DFT results

Calculations on Ca6S5Se (C2/m, monoclinic) with DFT-PBEsol yield a heat of formation of -2.2 eV/atom.

Calculations on Au2HfPt (P4/mmm, tetragonal) with DFT-r2SCAN yield a DOS near E_F (about ±0.2 eV) of 0.878 states/eV per atom and an average Fermi velocity of 3.405 10⁵ m/s.